r2SCAN predicts that a Ga atom (bonded to 4 O; 3.91 Å from the defect) at an O vacancy holding two H (charge +2; as one H on metal and a hydroxyl; the missing O was bonded to 4 In; nearest metals In at 2.0 Å, In at 2.3 Å, In at 2.4 Å, In at 2.7 Å and In at 3.6 Å) in amorphous In-Ga-Zn-O (In:Ga:Zn = 2:1:1) (remark: not checked against measurements; a learned potential made the glass; without the cell's charged background, about 0.2 eV higher per unit of positive charge; with the core hole its sign may differ) has an initial-state Ga 1s core-level binding energy shift relative to the Ga average in the defect-free film of 0.29 eV and an initial-state contribution to the Ga 1s binding energy shift, referenced to the same atom with no defect present of -0.06 eV. transition-state theory on optB88-vdW//r2SCAN+rVV10 predicts that the reaction [C2H5O]* + Ru(tmm)(CO)3 → [C2H5O]Ru(tmm)(CO)2* + CO (Ru(tmm)(CO)3 = tricarbonyl(trimethylenemethane)ruthenium) at a full inhibitor layer of ethanol (bound by EtOH + OH* → C2H5O* + H2O; 4.1 per nm²), less one molecule per cell, on amorphous TiO₂ surface with an OH density of 4.1 nm⁻² (1.46 nm² supercell, gas pressure 10 Pa) (remark: not checked against measurements; one patch of a glass that a learned potential made; with estimated vibrations) has an Arrhenius activation energy for desorption of the gaseous product at 250 °C of 0.25 eV and a 250 °C desorption rate constant of the gaseous product, as log10(k/s⁻¹) of 11.9.